Calculated properties

formula  system  theory  remark  result
4H-SiC(0001):H (1 H per top Si)  etch step (*C)SiH3 → *CH + SiH2(g) (SiH2 leaving; once the site has reacted with 2 H2), supercell cross-section 0.98 nm²  r²SCAN+rVV10  may include the relief of strain in an etched pit; on the hexagonally stacked one of this polytype's two terraces  zero-point correction to the reaction energy (to the separated products) -0.13 eV
MgSiO3 glass  reaction Si-O + HBr → Si-Br + H-O of one molecule with one Si-O bond, one typical bond, r(Si–O) = 1.61 Å, CN(attacked Si) = 4 O, CN(leaving O) = 1 Si + 2 Mg, θ at O = 112°, 125° relative to the bond  r²SCAN+rVV10  a learned potential made the glass; other bonds change too; the molecule splits at another bond first; counted from a lower form of the glass  zero-point correction to the reaction energy (from the free gas and the empty glass) 0.15 eV
Cl/Si(100)-(2×1) with Cl-Si-Si-Cl dimers  etch step (*Si)2(*SiCl)CCl → the surface without it + CCl2(g) (CCl2 leaving, with its neighbour's Cl; C in place of the reacting Si atom), supercell cross-section 1.18 nm²  r²SCAN+rVV10  for the first to leave a perfect terrace; other bonds change too  zero-point correction to the reaction energy (to the separated products) -0.15 eV
anatase TiO2(001) with a terminal hydroxyl coverage of 4.7 OH/nm²  reaction O-H* + O-Ti(OMe)3* → (O)2Ti(OMe)2* + MeOH (later ligand exchange; following O-H* + Ti(OMe)4 → O-Ti(OMe)3* + MeOH; the grafted Ti is bonded to one O and one OH of the surface), periodic surface cell, 1.28 nm²  r²SCAN+rVV10  may be largely strain; other bonds change too  zero-point correction to the reaction energy (to the separated products) -0.01 eV
NH2/H-terminated GaN(10-10) (one NH2 per surface Ga, one H per surface N)  etch step *Ga + *NH2 + HCl(g) → *Ga-Cl + NH3(g) (HCl turning NH2 into NH3), supercell cross-section 0.99 nm²  r²SCAN+rVV10  -  zero-point correction to the reaction energy (from the separated reactants to the separated products) 0.07 eV
Si2N2O glass  reaction Si-N + HCl → Si-Cl + H-N of one molecule with one Si-N bond, attack on Si bonded to 4 N, cleaving one typical 1.7 Å bond to N that links 3 Si, at 111° and 116° to that bond  r²SCAN+rVV10  a learned potential made the glass; the molecule splits at another bond first; the attacked bond doesn't fully break  zero-point correction to the reaction energy (from the free gas and the empty glass) 0.18 eV
amorphous TeO2  reaction Te-O + HF → Te-F + H-O of one molecule with one Te-O bond, at one 1.99 Å bond picked as typical, with the attacked Te bonded to 4 O, and the leaving O to 2 Te at an angle of 126° to the bond  r²SCAN+rVV10  a learned potential made the glass; other bonds change too; the molecule splits at another bond first; the attacked bond doesn't fully break  zero-point correction to the reaction energy (from the free gas and the empty glass) 0.09 eV